Compound	Method	Remark	Dissociation energy at 0 K [eV]
the gas-phase dissociation GeF3(OH)⁺ → GeF2(OH)⁺ + F	ωB97M-V//ωB97X-D3(BJ)	not checked against measurements	1.96
reaction SbI⁺(g) → Sb⁺(g) + I(g)	ωB97M-V//ωB97X-D3(BJ)	not checked against measurements; an atom's spin-orbit lowering may be too small	2.57
gas-phase dissociation GaCl(NMe3)⁻ → Ga(NMe3) + Cl⁻	ωB97M-V//ωB97X-D3(BJ)	not checked against measurements; more diffuse functions might bind the anion more; the ion is at best metastable; a dipole-bound anion wouldn't show in this basis	1.16
gas-phase dissociation Ta(SiMe3)Cl4⁺ (rearranged) → TaCl4 + SiMe3⁺	ωB97M-V//ωB97X-D3(BJ)	not checked against measurements	1.07